- amorphous InGaZnO4 of low density (4.75 g/cm³), Zn atom (neighbours O at 1.89, 1.95, 1.99 and 2.10 Å; nearest metal In at 2.98 Å; 3.66 Å from the defect) at an O vacancy holding two H (charge +1; as two H on metals; the missing O was bonded to 2 In and 1 Ga; nearest metals Ga at 1.7 Å, In at 2.0 Å, In at 2.4 Å, Ga at 3.3 Å and Zn at 3.9 Å): LAK on r2SCAN geometries (remark: a learned potential made the glass; the structure isn't a minimum in HSE06; the isotropic part lacks core polarization; this form is never the stable one in HSE06) isotropic ⁶⁷Zn hyperfine coupling constant -1.5 MHz, principal value of A(⁶⁷Zn) with the smallest magnitude 0.7 MHz, intermediate-magnitude ⁶⁷Zn A-tensor principal component -2.4 MHz, principal value of A(⁶⁷Zn) with the largest magnitude -2.9 MHz